Task: estimate the r2SCAN+rVV10 result for the yttrium niobium palladium selenide YNbPd₂Se₅ (Pmm2).
Answer: largest atomic moment 0.53 μB, magnetisation 0.00 T, size of the spin polarisation at Fermi level 0.00 % and lead of parallel spins over the best other order -16 meV per magnetic atom

Q: What does HSE06+D3 give for Cu3SF (Pbcm)?
A: The calculated least direct gap is 1.42 eV and the density is 6.07 g/cm³.